Compound; Method; Remark; Dissociation energy at 0 K [eV]
gas-phase dissociation GaMe(AsH3)⁺ → GaMe⁺ + AsH3; ωB97M-V//ωB97X-D3(BJ); not checked against measurements; 0.79
unimolecular decomposition SiFCl⁻ → Cl⁻ + SiF in vacuum; ωB97M-V//ωB97X-D3(BJ); not checked against measurements; 1.82